compound, symmetry, case, functional, remark, result
rhombohedral Ga₇P₅Sb₂, "R3m, #160", -0.75% (101̄0) biaxial strain, PBEsol, -, "energy relative to the unstrained cell 1.057 meV/atom; mean in-plane stress, positive in tension -0.975 GPa"
cubic CdSnBi₂, "Fm3̄m, #225", -, PBEsol, without LO-TO splitting, top optical phonon 85 cm⁻¹
monoclinic Cu₄LiAl, "C2/m, #12", -, MVS, -, density of states within about 0.2 eV of the Fermi level 0.280 states/eV per atom
rhombohedral Ta₄Cr₃C₇, "R3, #146", magnetic moments in a 120° arrangement, AM05, -, net moment 0.00 μB per atom
orthorhombic MnFe₁₄Co, "Cmmm, #65", uniaxial strain ε = -0.5% along [100], MEAM (force field), -, volume 11.7 Å³ per atom
CsPrS2, R-3m, at 1 GPa, r2SCAN, -, volume 30.9 Å³ per atom
monoclinic CdSn₂O₂I₂, "C2/m, #12", -, r2SCAN+rVV10, -, volume 25.0 Å³ per atom
Li6AsSb, P-6m2, -, WC, without LO-TO splitting, top optical phonon 476 cm⁻¹